Calculated properties

formula  system  functional  remark  binding energy against the free atom (positive if bound) [eV]
single Mn adatom on a free monolayer of MoS2, with one top S in 16 missing  prior to any reaction with the substrate  PBEsol  the same calculation in r2SCAN+rVV10 missed its lab check  3.83